According to HSE06, Zr on Si's site next to a vacancy of O in α-quartz SiO2 (P3221) (charge +1, spin 1/2, about C1 symmetry, nucleus: O with 2 Si at 1.59 to 1.64 Å, 1.59 Å from the atom with the most spin) (remark: this charge is never the stable one) has an a_iso(¹⁷O) of -52.8 MHz, a ¹⁷O anisotropic hfi parameter (A∥ − a)/2 of -9.50 MHz, a quadrupolar coupling constant χ of oxygen-17 of -5.13 MHz, an EFG asymmetry (Vxx − Vyy)/Vzz of 0.12, a local spin population from Voronoi analysis of 0.063 electrons and a s-projected spin magnetization within the atom's PAW sphere of 0.006 electrons.